Simulation summary

transition-state theory on optB88-vdW//r²SCAN+rVV10 predicts that the reaction C3H9Si* + H2 → C3H10Si + H* at a full inhibitor layer of (diethylamino)trimethylsilane (bound by SiMe3(NEt2) + H* → SiC3H9* + C4H11N; 2.8 per nm²) on a-SiO$_{2}$ with a surface OH coverage of 4.1 per nm² (at a gas pressure of 10 Pa, in a 1.45 nm² simulation cell) (remark: r2SCAN+rVV10 missed its lab check on layers' densities and losses; one patch of a glass that a learned potential made; the slab has a lower form) has an Arrhenius E$_{a}$ of the reaction from the adsorbed state at 250 °C of 2.46 eV, a log10 of the surface reaction rate constant relative to the adsorbed state, k in s⁻¹, T = 250 °C of -14.7, a log10 k$_{r}$ (reverse reaction, k$_{r}$ in s⁻¹) at 250 °C of -3.0, a log10 k in s⁻¹ for the product desorption step at 250 °C of 11.6 and a decadic logarithm of the reaction probability per incident molecule at 250 °C of -26.1.

transition-state theory on rev-vdW-DF2//r²SCAN+rVV10 predicts that the reaction O-H* + Ru(dmbd)(CO)3 → O-Ru(CO)3(dmbd·H)* (Ru(dmbd)(CO)3 = tricarbonyl(2,3-dimethylbutadiene)ruthenium) on β-phase Si$_{3}$N$_{4}$(0001) covered by 6.0 OH and 6.0 NH per nm² (at a gas pressure of 10 Pa, in a 1.50 nm² simulation cell) (remark: this method missed its lab check on sticking probabilities; the saddle may be that of another motion; the slab has a lower form) has an Arrhenius E$_{a}$ of the reaction from the adsorbed state at 250 °C of 1.18 eV, a log10 of the surface reaction rate constant relative to the adsorbed state, k in s⁻¹, T = 250 °C of 1.2, a log10 k$_{r}$ (reverse reaction, k$_{r}$ in s⁻¹) at 250 °C of 4.6 and a log10(forward TOF / s⁻¹) at 250 °C, without the back reaction of -8.8.